At the HSE06+SOC level, free holes in beta-AuSe shows a Seebeck coefficient α for a doping density of 1e+18/cm³ at 300 K of 119 uV/K, a Seebeck coefficient α for a doping density of 1e+19/cm³ at 300 K of 249 uV/K, a Seebeck coefficient α for a doping density of 1e+20/cm³ at 300 K of 120 uV/K and a Seebeck coefficient α for a doping density of 1e+21/cm³ at 300 K of 35 uV/K. At the r2SCAN+SOC level, conduction electrons in La$_3$TiP$_5$ [P6$_3$/mcm] (remark: The undoped crystal's own electrons and holes change the coefficient by 10 μV/K or more up to 10²¹ per cm³ at 300 K, up to 10²¹ at 600 K and up to 10²¹ at 900 K, and the second set's often at heavier doping and lower temperature too. Those values, of which some even have their sign reversed, hang on the overlap, and on giving electrons and holes the same relaxation time. r2SCAN can close a real gap. HSE06 gives these bands no gap) shows a Seebeck coefficient α for a doping density of 1e+18/cm³ at 300 K of 12 uV/K, a Seebeck coefficient α for a doping density of 1e+19/cm³ at 300 K of 12 uV/K, a Seebeck coefficient α for a doping density of 1e+20/cm³ at 300 K of 13 uV/K and a Seebeck coefficient α for a doping density of 1e+21/cm³ at 300 K of 17 uV/K. According to hybrid DFT (HSE06), conduction electrons in KTbGeS$_4$ [P2$_1$] has a Seebeck coefficient α for a doping density of 1e+18/cm³ at 300 K of -576 uV/K, a Seebeck coefficient α for a doping density of 1e+19/cm³ at 300 K of -378 uV/K, a Seebeck coefficient α for a doping density of 1e+20/cm³ at 300 K of -190 uV/K and a Seebeck coefficient α for a doping density of 1e+21/cm³ at 300 K of -58 uV/K. According to r2SCAN+SOC, holes in HfZrTiPd4As4 [Pm] (remark: The undoped crystal's own electrons and holes change the coefficient by 10 μV/K or more up to 10²⁰ per cm³ at 300 K, up to 10²¹ at 600 K and up to 10²¹ at 900 K, and the second set's often at heavier doping and lower temperature too. Those values hang on the overlap, and on giving electrons and holes the same relaxation time. r2SCAN can close a real gap. HSE06 gives these bands no gap) has a Seebeck coefficient α for a doping density of 1e+18/cm³ at 300 K of 5 uV/K, a Seebeck coefficient α for a doping density of 1e+19/cm³ at 300 K of 6 uV/K, a Seebeck coefficient α for a doping density of 1e+20/cm³ at 300 K of 15 uV/K and a Seebeck coefficient α for a doping density of 1e+21/cm³ at 300 K of 35 uV/K.